Simulation summary

HSE06 run on HgS3Zn2 (R3, rhombohedral), As on the S site (site 2 of 4), 1 of 24 replaced finished: calculated largest energy gap near the Fermi level = 1.811 eV, calculated energy gap between occupied and unoccupied states = 0.000 eV
r2SCAN+rVV10 run on As2CuFe2H2O10 (P-1, triclinic) (remark: not the ground state) finished: largest local magnetic moment (spin contribution) = 4.034 μ_B
HSEsol run on Co4P4Se3Te (Pc, monoclinic) finished: calculated energy band gap = 1.25 eV
BEEF-vdW run on Au4Cu2Zn3, (001) slab, around 12 Å in thickness, indices relative to the ordered structure's axes, outermost Au exchanged for Ag finished: work function = 4.41 eV